MnCu2Ga (Fm-3m), (110) surface, 6.2 Å film
functional: PBEsol
mean distance to the nearest neighbour: 2.522 Å
distance between the film's outermost nuclei: 4.229 Å
shortest distance between two atoms: 2.513 Å

Ca2HfPt7P3 (I-4m2)
functional: r2SCAN
density of states within about 0.4 eV of the Fermi level: 0.312 states/eV per atom

Ca2HfO4(100) surface (Pbam, orthorhombic), 11.4 Å thick layer
functional: HISS
electron affinity: 2.91 eV

YScN2 (Pmm2), C substituting for N (site 6 of 8), 1 in 16
functional: r²SCAN+D3(BJ)
calculated gap between filled and empty levels: 0.000 eV

Sb4Se3Te3 (Cm, monoclinic), P atom occupying a Te lattice site (PTe) (site 2 of 3), 1 in every 9 substituted
functional: rVV10
substitution energy: 0.88 eV

Y5SbBi4(100) surface (Immm, orthorhombic), 4.4 Å thick layer
functional: r2SCAN
electron affinity: 3.60 eV

Na2BeGeSe4 (I-4, tetragonal)
functional: r2SCAN
volume: 24.1 Å³ per atom

La8AsSe4S3 (R-3m), Y substituting for La (next to 3 S and 3 Se), 1 in 16
functional: LDA
density of states within about 0.4 eV of the Fermi level: 0.531 states/eV per atom

Pt5Au (P4/mmm, tetragonal), Al atom occupying a Pt lattice site (AlPt) (site 3 of 3), 1 in every 20 substituted
functional: PET-OMat-S (machine-learned potential)
substitution energy: -2.77 eV

BaCa2P2 (P-3m1)
functional: GW (G0W0 from r²SCAN)
calculated widest gap near the Fermi level: 2.370 eV
calculated gap between filled and empty levels: 2.370 eV

Ta2Nb4C3 (Cm), neutral Ta vacancy (site 2 of 2), 27-atom cell, from the pure elements
functional: HSE06
remark: doubtful: it includes the strain energy of another functional's geometry
formation energy: 5.70 eV

Sc2ZrAlC (P4/mmm)
functional: r²SCAN+D3(BJ)
density of states within about 0.4 eV of the Fermi level: 0.377 states/eV per atom

SiBi4Se7 (P-3m1, trigonal), Ge atom occupying a Bi lattice site (GeBi) (site 1 of 2), 1 in every 12 substituted
functional: PBEsol
remark: doubtful
net spin moment of the cell: 0.052 μB
largest spin moment on one atom: 0.002 μB

Sc2CoSiGe(010) surface (C2/m, monoclinic), 3.9 Å thick layer
functional: r2SCAN
density of states within about 0.2 eV of the Fermi level: 0.798 states/eV per atom

Co (Fm-3m), (111) surface, 10.0 Å film
functional: PBEsol
surface energy: 2.51 J/m²
lab value: Co (Fm-3m): mean surface energy 1.95 J/m² (solid-vapour, near melting point)

Mg8Pd2Sn3(100) surface (Cmmm, orthorhombic), 8.7 Å thick layer
functional: optB86b-vdW
remark: doubtful: it includes the strain energy of another functional's geometry
surface energy: 0.68 J/m²

SrScSn (P4/nmm, tetragonal)
functional: PBEsol
volume: 30.5 Å³ per atom

Y2SiSe (P4/mmm, tetragonal), neutral B interstitial (B_i), 32-atom supercell, referenced to the pure elements
functional: HSE06
remark: doubtful: it includes the strain energy of another functional's geometry
formation energy: 1.63 eV

Fe4CoAl, (110) surface slab, thickness ≈ 8 Å, Ga substituted for the outermost Al
functional: HSE06
magnetic moment: 2.15 μB per atom

InGa3Te3S (P3m1, trigonal)
functional: HSE06+D3(BJ)
calculated widest gap near the Fermi level: 0.898 eV
calculated gap between filled and empty levels: 0.898 eV

YSc2N3 (Cmcm, orthorhombic)
functional: PBEsol
lowest optical phonon at the zone centre (negative if imaginary): 12.66 cm⁻¹

Hf2N (Pnnm, orthorhombic), neutral N monovacancy (VN), in the nitrogen-rich limit, using a cell of 24 atoms
functional: PBEsol
formation energy: 4.12 eV

Ca2Mg6Y(10-10) surface (P6/mmm, hexagonal), 7.9 Å thick layer
functional: optPBE-vdW
work function: 3.46 eV

Si3C4 (Imm2, orthorhombic), B atom occupying a C lattice site (BC) (site 6 of 8), 6.25% B-doped
functional: PBEsol
density of states within about 0.4 eV of the Fermi level: 0.053 states/eV per atom